First-principles data

* orthorhombic strontium vanadium oxide (SrV3O7) (Pmmn, No. 59): r²SCAN+U formation energy -2.72 eV per atom
* tetragonal manganese nickel arsenide (MnNi5As) (P4/mmm, No. 123): r²SCAN+rVV10 formation energy -0.18 eV per atom
* C40 CrSi2: r2SCAN formation energy -0.25 eV per atom; vs measured: formation enthalpy = -83.7 kJ/mol (298 K, Knudsen effusion mass spectrometry)
* hexagonal HoFe2Al intermetallic (P6_3/mmc, No. 194): r2SCAN formation energy -0.21 eV per atom
* tetragonal Sr2GeO4 (I4/mmm, No. 139): HSE06 formation energy -2.49 eV per atom
* AgAl8 (P-3m1): r2SCAN formation energy 0.00 eV per atom
* trigonal Nb3W2Mo4 intermetallic (P-3m1, No. 164): r2SCAN formation energy -0.10 eV per atom
* orthorhombic LuPdGa2 intermetallic (Cmcm, No. 63): optB86b-vdW formation energy -0.77 eV per atom